Q: What does r²SCAN + spin-orbit coupling give for Co6ScSi4 (P-6m2, hexagonal)?
A: The magnetic anisotropy constant is 0.014 MJ/m³ and the magnetic anisotropy energy is 0.0038 meV per magnetic atom.